Calculated properties

According to DFT (PBEsol), La2ScAlO6 (P4/mmm, no. 123) has an orientationally averaged electronic relative permittivity εr,∞ of 5.259.
According to DFT (PBEsol), wurtzite GaN (P6_3mc, no. 186) has an orientationally averaged electronic relative permittivity εr,∞ of 6.057 and a static refractive index n(0) averaged over directions of 2.461. When it is measured, the electronic permittivity is 5.35 (wurtzite, high-frequency) and the refractive index is 2.4 (hexagonal).
At the DFT (PBE) level, CsAuSe (Cmcm, no. 63) (uniaxial strain ∥ [100]: +3.6%, transverse dimensions constant) shows an orientationally averaged electronic relative permittivity εr,∞ of 4.193 and a static refractive index n(0) averaged over directions of 2.048.
According to DFT (PBEsol), Cs5NaSe3 (P-62m, no. 189) (remark: doubtful) has an orientationally averaged electronic relative permittivity εr,∞ of 4.127 and a static refractive index n(0) averaged over directions of 2.031.
According to DFT (PBE), TlCl (Fm-3m) has an orientationally averaged electronic relative permittivity εr,∞ of 4.044. Experiment gives TlCl (Pm-3m) an electronic permittivity of 5.1 (table mostly at 300 K).
According to DFT (PBE), ordered Zr0.5Hf0.5O2 (I-4m2, no. 119) (using the ZrTiO4 cell parameters) has an orientationally averaged electronic relative permittivity εr,∞ of 4.265, a static refractive index n(0) averaged over directions of 2.065 and a birefringence Δn (ne − no) of -0.053.
According to DFT (PBE), Ba3Ti2SnO9 (Cmm2, no. 35) has an orientationally averaged electronic relative permittivity εr,∞ of 5.372 and a static refractive index n(0) averaged over directions of 2.318.
At the DFT (PBEsol) level, rock-salt LiCl (Fm-3m) shows an orientationally averaged electronic relative permittivity εr,∞ of 3.071, a static refractive index n(0) averaged over directions of 1.753 and a birefringence Δn (ne − no) of 0.000. Measurements on it find an electronic permittivity of 2.7 (rocksalt, long-wavelength electronic) and a refractive index of 1.662 (NaCl type, at 589 nm, 291 K).
According to DFT (PBEsol), CdZnS2 (P63mc) (remark: doubtful) has an orientationally averaged electronic relative permittivity εr,∞ of 6.238 and a static refractive index n(0) averaged over directions of 2.498.
According to DFT (PBEsol), pyrochlore Lu2Ti2O7 (Fd-3m, no. 227) has an orientationally averaged electronic relative permittivity εr,∞ of 6.125, a static refractive index n(0) averaged over directions of 2.475 and a birefringence Δn (ne − no) of 0.000.
According to r2SCAN meta-GGA, α-Si3N4 (-2.4% biaxial strain parallel to (0001)) has an orientationally averaged electronic relative permittivity εr,∞ of 4.010. In experiments on unstrained Si3N4 (amorphous), the electronic permittivity is 4.2.
According to DFT (PBE), Cd2ZnS2Se (Imm2, no. 44) (remark: doubtful) has an orientationally averaged electronic relative permittivity εr,∞ of 6.770 and a static refractive index n(0) averaged over directions of 2.602.